Crystal	Space group	Case	Functional	Remark	Result
NiCu4Al2	I4mm	-	BEEF-vdW	doubtful: the cells may differ in a second way, such as a distortion that only some of them made, so their differences needn't come from the stated change	density of states within about 0.2 eV of the Fermi energy 0.394 states/eV per atom
tetragonal Cu2NbTi3	P4/mmm	-	WC	-	density of states within about 0.2 eV of the Fermi energy 1.461 states/eV per atom
tetragonal NiP3Rh4Sr2	P-4m2	-	DFT-PBEsol	-	density of states within about 0.2 eV of the Fermi energy 0.740 states/eV per atom; spin polarization near the Fermi level 0.26 %; largest local magnetic moment (spin contribution) 0.248 μ_B
tetragonal BaLaMn2S5	P4/mmm	-0.75% biaxial strain in the (001) plane	OFR2	-	density of states within about 0.2 eV of the Fermi energy 0.230 states/eV per atom; spin polarization near the Fermi level 40.40 %; largest local magnetic moment (spin contribution) 3.855 μ_B
U2Rh2In	P4/mbm	-	DFT-PBEsol	-	density of states within about 0.2 eV of the Fermi energy 2.308 states/eV per atom; spin polarization near the Fermi level 51.22 %; largest local magnetic moment (spin contribution) 1.218 μ_B
trigonal Al4Cu5Pt	P3m1	-	WC	doubtful	density of states within about 0.2 eV of the Fermi energy 0.302 states/eV per atom
hexagonal HfMoSi	P-62m	-	DFT-PBEsol	-	density of states within about 0.2 eV of the Fermi energy 1.018 states/eV per atom
Ti3Cr2N4	C2/m	at 4 GPa	DFT-PBEsol	-	density of states within about 0.2 eV of the Fermi energy 0.500 states/eV per atom; G_VRH 172.5 GPa; Hill Young's modulus EH 431.4 GPa; Poisson's ratio from the Hill-averaged bulk and shear moduli 0.250; polycrystalline longitudinal sound velocity 9.344 km/s; transverse acoustic velocity vT in polycrystalline form 5.394 km/s
Au2Ga	Fm-3m	-	AM05	-	density of states within about 0.2 eV of the Fermi energy 0.349 states/eV per atom; avg. Fermi velocity vF 12.65 10⁵ m/s; G_VRH 9.73 GPa; Hill Young's modulus EH 28.41 GPa; C11 122.0 GPa; C12 115.2 GPa
tetragonal AgCuGeTe4Zn	I-4	+2% biaxial strain in the (001) plane	DFT-r2SCAN	-	density of states within about 0.2 eV of the Fermi energy 0.075 states/eV per atom; strain energy 3.806 meV per atom; mean in-plane stress σ∥ (positive = tensile) 1.043 GPa
orthorhombic AsPbRh2	Pmc2_1	-	HSE12	-	density of states within about 0.2 eV of the Fermi energy 0.152 states/eV per atom
cubic CoGaHfRh	F-43m	+1.2% shear strain between [110] and [001]	DFT-r2SCAN	-	density of states within about 0.2 eV of the Fermi energy 0.280 states/eV per atom; avg. Fermi velocity vF 5.000 10⁵ m/s; spin polarization near the Fermi level 90.12 %; largest local magnetic moment (spin contribution) 1.185 μ_B
hexagonal PtSnU	P-62m	+0.5% uniaxial strain along [1-100]	DFT-PBEsol	-	density of states within about 0.2 eV of the Fermi energy 2.431 states/eV per atom; spin polarization near the Fermi level 72.67 %; largest local magnetic moment (spin contribution) 2.217 μ_B; strain energy 0.216 meV per atom; uniaxial stress (tension positive) 0.366 GPa
monoclinic NiPd5	C2/m	-	DFT-r2SCAN	-	density of states within about 0.2 eV of the Fermi energy 1.219 states/eV per atom; spin polarization near the Fermi level -73.85 %; largest local magnetic moment (spin contribution) 1.111 μ_B
monoclinic Ga2Pd2Pt	C2	-	DFT (LDA)	-	density of states within about 0.2 eV of the Fermi energy 0.201 states/eV per atom
tetragonal Ru3V5	P4/mmm	+0.75% biaxial strain in the (001) plane	vdW-DF3-opt2	-	density of states within about 0.2 eV of the Fermi energy 1.125 states/eV per atom
layered perovskite MoO4Sr2	-	+2.4% shear strain between [110] and [001]	DFT-PBEsol	-	density of states within about 0.2 eV of the Fermi energy 0.359 states/eV per atom; strain energy 1.513 meV per atom; τ 1.459 GPa
orthorhombic CrIr3Mn2	Amm2	on the lattice of CrIr3Ru2	DFT-r2SCAN	-	density of states within about 0.2 eV of the Fermi energy 0.977 states/eV per atom; spin polarization near the Fermi level 36.81 %; largest local magnetic moment (spin contribution) 3.597 μ_B
orthorhombic Ge3Hf2Ru2Si	Amm2	-	DFT-PBEsol	-	density of states within about 0.2 eV of the Fermi energy 0.311 states/eV per atom
trigonal As2CaCu2Mg	P-3m1	on the lattice of CaMgCu2P2	DFT-PBEsol	-	density of states within about 0.2 eV of the Fermi energy 0.085 states/eV per atom
orthorhombic CuLa2N3	Immm	-1.2% biaxial strain in the (100) plane	DFT-HSE06	-	density of states within about 0.2 eV of the Fermi energy 0.244 states/eV per atom; largest local magnetic moment (spin contribution) 0.091 μ_B; mean in-plane stress σ∥ (positive = tensile) -4.001 GPa
TiAl3-type InPd3	I4/mmm	+3% uniaxial strain along [100]	TPSS	-	density of states within about 0.2 eV of the Fermi energy 0.391 states/eV per atom; avg. Fermi velocity vF 6.586 10⁵ m/s
orthorhombic In2NZn	Cmcm	+3% uniaxial strain along [100]	DFT (LDA)	-	density of states within about 0.2 eV of the Fermi energy 0.233 states/eV per atom
orthorhombic RhTa	Pmma	-	TPSS	-	density of states within about 0.2 eV of the Fermi energy 0.931 states/eV per atom; avg. Fermi velocity vF 4.247 10⁵ m/s
hexagonal Pt3Ta4	P6/mmm	-	DFT-HSE06	-	density of states within about 0.2 eV of the Fermi energy 0.364 states/eV per atom
trigonal Se2Te2TiZr	P-3m1	-	vdW-DF3-opt1	-	density of states within about 0.2 eV of the Fermi energy 0.324 states/eV per atom
CaInSn4	Immm	on the lattice of SrInSn4	SCAN+rVV10	-	density of states within about 0.2 eV of the Fermi energy 0.453 states/eV per atom
rhombohedral CrTe6Ti3	R-3	-	DFT-PBEsol	-	density of states within about 0.2 eV of the Fermi energy 0.634 states/eV per atom; spin polarization near the Fermi level -0.55 %; G_VRH 43.72 GPa; Hill Young's modulus EH 103.3 GPa; C11 107.8 GPa; C12 28.39 GPa
rhombohedral AlAuSr2	R3m	-	DFT-HSE06	-	density of states within about 0.2 eV of the Fermi energy 0.686 states/eV per atom; avg. Fermi velocity vF 4.456 10⁵ m/s
tetragonal AgPdSn	P4/nmm	-	SOGGA	-	density of states within about 0.2 eV of the Fermi energy 0.424 states/eV per atom
orthorhombic AgCoCu4Sn2	Pmm2	+2% biaxial strain in the (010) plane, other dimensions held	optPBE-vdW	doubtful	density of states within about 0.2 eV of the Fermi energy 0.607 states/eV per atom; spin polarization near the Fermi level -41.43 %; largest local magnetic moment (spin contribution) 0.967 μ_B; strain energy 7.714 meV per atom
trigonal Co4Fe3Pd3	P3m1	-	DFT-r2SCAN	-	density of states within about 0.2 eV of the Fermi energy 0.689 states/eV per atom; spin polarization near the Fermi level -62.24 %; largest local magnetic moment (spin contribution) 3.036 μ_B